Calculated properties

| formula | case | functional | remark | Zn 2p3/2 core-level binding energy (CLBE, from the surface's pre-adsorption vacuum level, aligned to one measured peak) [eV] |
|---|---|---|---|---|
| fluorinated wurtzite ZnO(10-10), with 11.9 F per nm² | surface Zn atom (bonded to 2 O and F, and to F of the adsorbate; 2.6 Å below the adsorbate-free surface's top heavy atom) beside intact adsorbed MoF6, coverage 0.75 per nm² | PBEsol ΔSCF on r2SCAN+rVV10 geometries | its lab check passed, but had no case like this; the surface is metastable, as it has a lower form; partly dissociated, with a bond stretched by over 18%; its calibration, in a metal, may not carry over; at best metastable, as a reacted form is lower; a bond of the surface opens | 1028.52 |